First-principles data

When the reaction Sr-O + H2O → Sr-OH + H-O of one molecule with one Sr-O bond in amorphous SrTiO3 (at one 2.41 Å bond picked for a low product, with the attacked Sr bonded to 7 O, and the leaving O to 1 Ti and 3 Sr at angles of 98°, 112° and 116° to the bond, in the product) is calculated with r²SCAN+rVV10 (remark: a learned potential made the glass; other bonds change too; the attacked bond doesn't fully break), the distance from the attacked Sr to the leaving O is 2.59 Å, the distance from the attacked Sr to the molecule's O is 2.32 Å, the distance from the molecule's O to the transferred H is 4.04 Å and the distance from the leaving O to the transferred H is 0.98 Å.